## InGaBN3 in I4mm
r2SCAN results
volume per atom: 10 Å3/atom

## BaY2MnO5 in Immm
PBEsol results
volume per atom: 14 Å3/atom

## CdZnGeO4 in Imma, on the lattice of CdZnSiO4
PBE+D3(BJ) results
conduction-band effective mass: 0.22 m_e

## KYAu10 in P6/mmm
PBEsol results
theoretical band-gap energy: 0.0 eV

## HfNbN2 in C2
r2SCAN results
D(E) averaged from about 0.4 eV below to about 0.4 eV above E_F: 0.317 states/eV per atom
total-energy difference E − E(ordered C2/m): 32.69 meV atom⁻¹

## 2H-AlP, under biaxial strain of +2% in the (0001) plane
PBEsol results
remark: without LO-TO splitting
top zone-centre optical mode: 416 cm^-1

## Hf3ZrC3N in Pmmm
MACE-MPA-0 (machine-learned potential) results
frequency of the lowest Γ-point optical mode (negative values denote imaginary frequencies): 111.5 cm^-1

## VOCl, atomically thin sheet, ε_biax = +1.2% in plane
PBEsol results
work function Φ: 5.3 eV

## Ru2CoCu in Pmmm, under biaxial strain of +3% in the (001) plane
PBEsol results
remark: doubtful
D(E) averaged from about 0.2 eV below to about 0.2 eV above E_F: 1.368 states/eV per atom
average v_F: 2.913 10⁵ m/s
energy difference ΔE with respect to the unstrained lattice: 23.53 meV atom⁻¹
average of the two in-plane principal stresses (tension taken as positive): 9.857 GPa

## In4P2NSb in R3m
LDA results
D(E) averaged from about 0.2 eV below to about 0.2 eV above E_F: 0.108 states/eV per atom

## ordered Cd0.5Zn0.5Se in P-4m2
PBE results
harmonic average of the effective mass of holes over crystal directions: 0.169 m_e

## ordered Hf0.5Zr0.5O2 in P-4m2, under biaxial strain of +2% in the (001) plane
PBE results
theoretical E_g^dir: 3.973 eV

## InN in F-43m
PBE results
cell length a: 5.055 Å
density: 6.626 g/cc
average nearest-neighbor distance: 2.189 Å
expt.: a = 4.98 Å (cubic, 300 K), density = 6.97 g/cm³ (cubic, X-ray)

## Hg4SnSe4Te in R3m
PET-OMat-S (machine-learned potential) results
formation energy per atom: -0.1 eV per atom

## ZrSi2O6 in C222
PW91 results
conduction-band effective mass: 0.68 m_e

## polar orthorhombic ZrO2, (100) biaxial strain, ε_∥ = +3%, ε_⊥ = 0
PBE results
harmonic average of the effective mass of holes over crystal directions: 1.848 m_e
energy difference ΔE with respect to the unstrained lattice: 29.34 meV atom⁻¹
average of the two in-plane principal stresses (tension taken as positive): 13.25 GPa